We ran PBEsol on Cd4ZnSTe4 (Imm2) and found that its lowest optical phonon at the zone centre (negative if imaginary) is 28.20 cm⁻¹.

We ran PET-OMAD-S (machine-learned potential) on TaAu5 (P4/mmm) and found that its lowest optical phonon at the zone centre (negative if imaginary) is 41.85 cm⁻¹.

When La6SbBi5 (C2/m) is calculated with PET-OMat-S (machine-learned potential), the lowest optical phonon at the zone centre (negative if imaginary) is 50.97 cm⁻¹.

When Pt4PdNi5 (P4/mmm) is calculated with MACE-MPA-0 (machine-learned potential), the lowest optical phonon at the zone centre (negative if imaginary) is 46.92 cm⁻¹.